Computed values

formula & space group & system & functional & result \\
\hline
AgCuO2 & P63/mmc & Cd substituting for Cu, 1 in 8 & PBEsol & density of states N(E) averaged over approximately E$_{F}$ ± 0.4 eV 0.670 states/eV per atom; spin polarisation near the Fermi level 7.63 %; M$_{tot}$ per cell 6.579 μ_B; maximum spin magnetic moment on a single atom 0.666 μ_B \\
Ir4Rh & C2/m & Ag substituting for Rh, 1 in 6 & optPBE-vdW & density of states N(E) averaged over approximately E$_{F}$ ± 0.4 eV 1.032 states/eV per atom \\
VTi$_{2}$Si$_{3}$ & Amm2 & neutral Si$_\text{Ti}$ defect (site 1 of 2), 36-atom cell & LDA & density of states N(E) averaged over approximately E$_{F}$ ± 0.4 eV 0.655 states/eV per atom \\
Ga$_{3}$InZn$_{4}$Ca$_{2}$ & C222 & Sn$_\text{Zn}$ defect (site 1 of 3), 1 in 12 & HISS & density of states N(E) averaged over approximately E$_{F}$ ± 0.4 eV 0.245 states/eV per atom \\